DFT results

We ran r2SCAN on Al₂B₂P₃Sb (R3m) and found that its effective mass of electrons is 0.36 m_0.
When KAg₃ZrSe₂S₂ (Cmm2) (+2% biaxial strain in the (001) plane) is calculated with HSE06, the effective mass of electrons is 0.33 m_0.
We ran r2SCAN on Mg4Hg3S6Se (R3m) and found that its effective mass of electrons is 0.17 m_0.
When C₁₀H₈BrAs₃O₂ (P2₁/m) is calculated with r²SCAN+rVV10, the effective mass of electrons is 3.21 m_0.
We ran GFN1-xTB (tight binding) on HfSi₃C₄ (P4̄3m) (Imm2 order with 50% unlike pairs) (remark: doubtful) and found that its effective mass of electrons is 1.48 m_0.
When RbKZnSe (F4̄3m) is calculated with AM05+U, the effective mass of electrons is 0.45 m_0.
We ran r2SCAN on Al₇As₃Sb₄ (R3) and found that its effective mass of electrons is 0.34 m_0.
When AuGaGeSe4 (I-4) is calculated with vdW-DF-C09, the effective mass of electrons is 0.07 m_0.
We ran MS-PBEl on HgMoO₄ (P2/c) and found that its effective mass of electrons is 0.83 m_0.
When In₂Ga₃P₄Sb (Cm) is calculated with PBEsol, the effective mass of electrons is 0.06 m_0.
We ran SCAN on Sr₆TeS₄Se (C2/m) (at 2 GPa) (remark: doubtful) and found that its effective mass of electrons is 0.40 m_0.
We ran rVV10 on CCl3F3Si (C2/m) (+0.8% uniaxial strain along [100]) and found that its effective mass of electrons is 1.97 m_0.